According to GGA-PBE, a (100) slab of FeNi in C2/m (t_film = 4.1 Å) has a work function of 4.76 eV.